First-principles data

compound & case & method & remark & result \\
\hline
the reaction (CH3)3CNH2* → CH3C(CH2)(CH3)NH2* + H* on Mo(110) precovered with 5.3 I per nm² & 1.12 nm² cell & harmonic transition-state theory on optB88-vdW//rev-vdW-DF2 & the same calculation in rev-vdW-DF2 missed its lab check on clean surfaces' barriers; may be too fast, as any rise to the separated fragments isn't counted & log10 of the forward rate constant in s⁻¹ (200 °C) 2.7; log10 of the forward rate constant in s⁻¹ (300 °C) 4.4; log10 of the forward rate constant in s⁻¹ (400 °C) 5.5 \\
reaction Ni(EtCp)2* + H* → Ni(EtCp)* + EtCpH* on Al-terminated NiAl(100) & EtCpH: 1-ethylcyclopentadiene & harmonic transition-state theory on r2SCAN+rVV10//rev-vdW-DF2 & the same calculation in rev-vdW-DF2 missed its lab check on barriers; the path may rise further; only an estimate, as no saddle converged & log10 of the forward rate constant in s⁻¹ (200 °C, per site at unit coverages) 3.7; log10 of the forward rate constant in s⁻¹ (300 °C, per site at unit coverages) 5.5; log10 of the forward rate constant in s⁻¹ (400 °C, per site at unit coverages) 6.8; log10 of the backward rate constant in s⁻¹ (300 °C, per site at unit coverages) -22.8 \\
the reaction HfCpCl* → HfCl* + (Cp)* on Hf/N-terminated HfN(100) & - & harmonic transition-state theory on r2SCAN+rVV10//rev-vdW-DF2 & the same calculation in rev-vdW-DF2 missed its lab check on barriers; only an estimate, as no saddle converged & log10 of the forward rate constant in s⁻¹ (200 °C) -6.2; log10 of the forward rate constant in s⁻¹ (300 °C) -2.7; log10 of the forward rate constant in s⁻¹ (400 °C) -0.2; log10 of the backward rate constant in s⁻¹ (300 °C, per site at unit coverages) 6.6 \\
the reaction SiF3I* → SiF2I* + F* on Si-terminated HfSi(210) (axes b < c < a) & - & harmonic transition-state theory on rev-vdW-DF2 & this method missed its lab check on barriers; only an estimate, as no saddle converged & log10 of the forward rate constant in s⁻¹ (200 °C) 7.2; log10 of the forward rate constant in s⁻¹ (300 °C) 8.0; log10 of the forward rate constant in s⁻¹ (400 °C) 8.6; log10 of the backward rate constant in s⁻¹ (300 °C, per site at unit coverages) -5.1; log10 of the reaction probability per collision from the gas (300 °C) -2.4 \\
HCO(a) → CO(a) + H(a) on the Si-terminated (110) face of Mo$_{5}$Si$_{3}$ & - & harmonic transition-state theory on RPBE//rev-vdW-DF2 & - & log10 of the forward rate constant in s⁻¹ (200 °C) 7.4; log10 of the forward rate constant in s⁻¹ (300 °C) 8.4; log10 of the forward rate constant in s⁻¹ (400 °C) 9.2; log10 of the backward rate constant in s⁻¹ (300 °C, per site at unit coverages) -1.3 \\
reaction Al(CH3)(Cp)* → Al(CH3)* + (Cp)* on Al-terminated Ni2Al3(10-11) & - & harmonic transition-state theory on RPBE//rev-vdW-DF2 & - & log10 of the forward rate constant in s⁻¹ (200 °C) 11.3; log10 of the forward rate constant in s⁻¹ (300 °C) 11.7; log10 of the forward rate constant in s⁻¹ (400 °C) 12.0; log10 of the backward rate constant in s⁻¹ (300 °C, per site at unit coverages) 1.2 \\
reaction Pt(CH3)2(CO)2* → Pt(CH3)(CO)2* + CH3* on Si-terminated PtSi(011) (axes b < a < c) precovered with 3.8 CH3 per nm² & 1.58 nm² cell & harmonic transition-state theory on optB88-vdW//rev-vdW-DF2 & the same calculation in rev-vdW-DF2 missed its lab check on clean surfaces' barriers; may be too fast, as any rise to the separated fragments isn't counted & log10 of the forward rate constant in s⁻¹ (200 °C) 8.2; log10 of the forward rate constant in s⁻¹ (300 °C) 9.0; log10 of the forward rate constant in s⁻¹ (400 °C) 9.5; log10 of the reaction probability per collision from the gas (300 °C, if the layer doesn't block it) 0.0 \\
reaction Cu(hfac)(vtms)* → Cu(CF3C(O)CC(CF3)O)(vtms)* + H* on Al-terminated θ-CuAl2(001) precovered with 21.9 Cu per nm² & 1.83 nm² cell, hfac: hexafluoroacetylacetonate, vtms: vinyltrimethylsilane, SiC5H12 & harmonic transition-state theory on rev-vdW-DF2 & this method missed its lab check on clean surfaces' barriers; the surface itself rearranges; the layer rearranges into a lower form than its reference; it may split as it lands; counts from the reactant's rearranged layer; the top may be too high, as its layer is in a higher form than the reactant's; the layer is metastable; may be too fast, as any rise to the separated fragments isn't counted & log10 of the forward rate constant in s⁻¹ (200 °C) -4.0; log10 of the forward rate constant in s⁻¹ (300 °C) -1.0; log10 of the forward rate constant in s⁻¹ (400 °C) 1.0 \\
reaction IrCp(CO)2* → Ir(CO)2* + (Cp)* on Ir(111) precovered with 5.6 NH per nm² & 1.61 nm² cell & harmonic transition-state theory on r2SCAN+rVV10//rev-vdW-DF2 & the same calculation in rev-vdW-DF2 missed its lab check on clean surfaces' barriers; the layer rearranges into a lower form than its reference; the layer has a lower arrangement that the search missed; the barrier may be too high, as the path starts above the reactants' lowest state; counts from the reactant's rearranged layer; the top may be too high, as its layer is in a higher form than the reactant's; the search may have missed a lower arrangement of the layer; no saddle was found on the path; may be too fast, as any rise to the separated fragments isn't counted & log10 of the forward rate constant in s⁻¹ (200 °C) -16.0; log10 of the forward rate constant in s⁻¹ (300 °C) -10.5; log10 of the forward rate constant in s⁻¹ (400 °C) -6.7 \\
TaBr$_{5}$* → TaBr$_{4}$* + Br* on TaSi$_{2}$(10-12), Si-terminated, 3.9 N(CH$_{3}$)$_{2}$ nm⁻² precoverage & 1.53 nm² cell & harmonic transition-state theory on r2SCAN+rVV10//rev-vdW-DF2 & the same calculation in rev-vdW-DF2 missed its lab check on clean surfaces' barriers; it may split as it lands; the surface itself rearranges; may be too fast, as any rise to the separated fragments isn't counted & log10 of the forward rate constant in s⁻¹ (200 °C) 8.6; log10 of the forward rate constant in s⁻¹ (300 °C) 9.3; log10 of the forward rate constant in s⁻¹ (400 °C) 9.8 \\
the reaction COOH* → CO2* + H* on Al/Cu-terminated η2-CuAl(001) (axes b < c < a) & - & harmonic transition-state theory on rev-vdW-DF2 & this method missed its lab check on barriers & log10 of the forward rate constant in s⁻¹ (200 °C) 4.0; log10 of the forward rate constant in s⁻¹ (300 °C) 5.5; log10 of the forward rate constant in s⁻¹ (400 °C) 6.5; log10 of the backward rate constant in s⁻¹ (300 °C, per site at unit coverages) 0.1 \\
reaction Ru(dmpd)2* → Ru(dmpd)* + dmpd* on Ru(0001) precovered with 5.0 H per nm² & 1.59 nm² cell, dmpd: 2,4-dimethylpentadienyl & harmonic transition-state theory on r2SCAN+rVV10//rev-vdW-DF2 & the same calculation in rev-vdW-DF2 missed its lab check on clean surfaces' barriers; the barrier may be far too high, as the path may not begin at the reactant's lowest pose; the search may have missed a lower arrangement of the layer; DFT didn't follow the whole path; the saddle is mainly another motion than the bond's breaking; may be too fast, as any rise to the separated fragments isn't counted & log10 of the forward rate constant in s⁻¹ (200 °C) 2.9; log10 of the forward rate constant in s⁻¹ (300 °C) 4.7; log10 of the forward rate constant in s⁻¹ (400 °C) 5.9 \\
*SiClI → *SiCl + *I on the Co/Si-terminated CoSi$_{2}$(110) facet & - & harmonic transition-state theory on r2SCAN+rVV10//rev-vdW-DF2 & the same calculation in rev-vdW-DF2 missed its lab check on barriers & log10 of the forward rate constant in s⁻¹ (200 °C) 9.5; log10 of the forward rate constant in s⁻¹ (300 °C) 10.0; log10 of the forward rate constant in s⁻¹ (400 °C) 10.4; log10 of the backward rate constant in s⁻¹ (300 °C, per site at unit coverages) 2.0 \\
ZrCl$_{3}$(ads) → ZrCl$_{2}$(ads) + Cl(ads) on Al-terminated D023-ZrAl$_{3}$(110) & - & harmonic transition-state theory on r2SCAN+rVV10//rev-vdW-DF2 & the same calculation in rev-vdW-DF2 missed its lab check on barriers & log10 of the forward rate constant in s⁻¹ (200 °C) 8.0; log10 of the forward rate constant in s⁻¹ (300 °C) 8.8; log10 of the forward rate constant in s⁻¹ (400 °C) 9.3; log10 of the backward rate constant in s⁻¹ (300 °C, per site at unit coverages) 6.6 \\
the reaction Ni(CH2CHCH2)2* → Ni(CH2CHCH2)(CH2CHCH)* + H* on Ni-terminated δ-Ni2Si(100) (axes b < a < c) precovered with 6.7 CH3 per nm² & 1.05 nm² cell & harmonic transition-state theory on optB88-vdW//rev-vdW-DF2 & the same calculation in rev-vdW-DF2 missed its lab check on clean surfaces' barriers; the surface itself rearranges; the layer rearranges into a higher form than its reference, and a lower one may exist; getting through the layer probably has a higher barrier; may be too fast, as any rise to the separated fragments isn't counted & log10 of the forward rate constant in s⁻¹ (200 °C) 3.8; log10 of the forward rate constant in s⁻¹ (300 °C) 5.2; log10 of the forward rate constant in s⁻¹ (400 °C) 6.1; log10 of the reaction probability per collision from the gas (300 °C, if the layer doesn't block it) -5.9 \\
Rh(CH$_{2}$CHCH$_{2}$)$_{3}$* + O* → Rh(CH$_{2}$CHCH$_{2}$)$_{2}$(CH$_{2}$CHCH)* + OH* over Rh(211) at an O precoverage of 7.9 per nm² & 1.78 nm² cell & harmonic transition-state theory on r2SCAN+rVV10//rev-vdW-DF2 & the same calculation in rev-vdW-DF2 missed its lab check on clean surfaces' barriers; the layer rearranges into a higher form than its reference, and a lower one may exist; the barrier may be far too high, as the path may not begin at the reactant's lowest pose; the slab's lower magnetic state isn't used; may be too fast, as any rise to the separated fragments isn't counted & log10 of the forward rate constant in s⁻¹ (200 °C, per site at unit coverages) -1.0; log10 of the forward rate constant in s⁻¹ (300 °C, per site at unit coverages) 1.5; log10 of the forward rate constant in s⁻¹ (400 °C, per site at unit coverages) 3.2 \\
the reaction CH3C(O)CHC(CH2)O* → CH3C(O)CHCCH2* + O* on Si-terminated IrSi(011) (axes b < a < c) precovered with 15.3 Si per nm² & 1.57 nm² cell & harmonic transition-state theory on optB88-vdW//rev-vdW-DF2 & the same calculation in rev-vdW-DF2 missed its lab check on clean surfaces' barriers; the surface itself rearranges; an adsorbed state may be short-lived; the barrier may be too high, as the path starts above the reactants' lowest state; the layer is metastable & log10 of the forward rate constant in s⁻¹ (200 °C) 2.2; log10 of the forward rate constant in s⁻¹ (300 °C) 4.2; log10 of the forward rate constant in s⁻¹ (400 °C) 5.6 \\
splitting of CHNC* into CH* + CN* on the mixed aluminum/ruthenium-terminated RuAl(110) surface & - & harmonic transition-state theory on RPBE//rev-vdW-DF2 & - & log10 of the forward rate constant in s⁻¹ (200 °C) 8.2; log10 of the forward rate constant in s⁻¹ (300 °C) 9.0; log10 of the forward rate constant in s⁻¹ (400 °C) 9.6; log10 of the backward rate constant in s⁻¹ (300 °C, per site at unit coverages) 1.4 \\
the reaction SiHF3* → SiF3* + H* on Si-terminated ZrSi2(021) (axes c < a < b) & - & harmonic transition-state theory on RPBE//rev-vdW-DF2 & - & log10 of the forward rate constant in s⁻¹ (200 °C) 7.1; log10 of the forward rate constant in s⁻¹ (300 °C) 7.9; log10 of the forward rate constant in s⁻¹ (400 °C) 8.5; log10 of the backward rate constant in s⁻¹ (300 °C, per site at unit coverages) 2.0; log10 of the reaction probability per collision from the gas (300 °C) -8.1 \\
Al–I bond scission in Al(Me-amd)I2* yielding Al(Me-amd)I* + I* on the Al/Ir termination of IrAl(110) & Me-amd: N,N'-dimethylacetamidinate & harmonic transition-state theory on rev-vdW-DF2 & this method missed its lab check on barriers; an adsorbate has partly split; the barrier may be too low, as DFT didn't follow the whole path & log10 of the forward rate constant in s⁻¹ (200 °C) 12.0; log10 of the forward rate constant in s⁻¹ (300 °C) 12.1; log10 of the forward rate constant in s⁻¹ (400 °C) 12.2 \\
Si$_{2}$H$_{6}$(ads) → SiH$_{3}$SiH$_{2}$(ads) + H(ads) on tetragonal WSi$_{2}$(112) (Si termination, Si precoverage 9.6 nm⁻²) & 1.24 nm² cell & harmonic transition-state theory on RPBE//rev-vdW-DF2 & the surface itself rearranges; the reactant is unbound in this method, so this means little & log10 of the forward rate constant in s⁻¹ (200 °C) 9.9; log10 of the forward rate constant in s⁻¹ (300 °C) 10.2; log10 of the forward rate constant in s⁻¹ (400 °C) 10.4 \\
cyclo[CH(SiI$_{3}$)CHCHCHCH](ad) → C5H5(ad) + SiI$_{3}$(ad) step on the Si termination of hexagonal MoSi$_{2}$(10-11) & - & harmonic transition-state theory on rev-vdW-DF2 & this method missed its lab check on barriers & log10 of the forward rate constant in s⁻¹ (200 °C) 1.6; log10 of the forward rate constant in s⁻¹ (300 °C) 3.7; log10 of the forward rate constant in s⁻¹ (400 °C) 5.3; log10 of the reaction probability per collision from the gas (300 °C) -2.2 \\
the reaction SiH3N(CH3)2* → N(CH3)2* + SiH3* on Ni/Si-terminated NiSi(111) precovered with 1.3 iPr-amd per nm² & 1.54 nm² cell, iPr-amd: N,N'-diisopropylacetamidinate & harmonic transition-state theory on rev-vdW-DF2 & this method missed its lab check on clean surfaces' barriers; an adsorbed state may be short-lived; only an estimate, as no saddle converged; may be too fast, as any rise to the separated fragments isn't counted & log10 of the forward rate constant in s⁻¹ (200 °C) 11.5; log10 of the forward rate constant in s⁻¹ (300 °C) 11.8; log10 of the forward rate constant in s⁻¹ (400 °C) 12.0 \\
reaction TiCpCl3* → Ti(cyclo[CCHCHCHCH])Cl3* + H* on Al-terminated Al3Ti(110) precovered with 2.9 CH3CH(CH2)CH3 per nm² & 1.4 nm² cell & harmonic transition-state theory on optB88-vdW//rev-vdW-DF2 & the same calculation in rev-vdW-DF2 missed its lab check on clean surfaces' barriers; the program warned about an electronic state; the layer rearranges into a higher form than its reference, and a lower one may exist; the search may have missed a lower arrangement of the layer; may be too fast, as any rise to the separated fragments isn't counted & log10 of the forward rate constant in s⁻¹ (200 °C) 0.3; log10 of the forward rate constant in s⁻¹ (300 °C) 2.3; log10 of the forward rate constant in s⁻¹ (400 °C) 3.8 \\
reaction CoCp(CO)2* → CoCp(CO)* + CO* on Co/Si-terminated CoSi(100) precovered with 14.1 Si per nm² & 1.56 nm² cell & harmonic transition-state theory on r2SCAN+rVV10//rev-vdW-DF2 & the same calculation in rev-vdW-DF2 missed its lab check on clean surfaces' barriers; the surface itself rearranges; only an estimate, as no saddle converged; the slab's lower magnetic state isn't used; may be too fast, as any rise to the separated fragments isn't counted & log10 of the forward rate constant in s⁻¹ (200 °C) 10.4; log10 of the forward rate constant in s⁻¹ (300 °C) 10.7; log10 of the forward rate constant in s⁻¹ (400 °C) 11.0; log10 of the reaction probability per collision from the gas (300 °C) 0.0 \\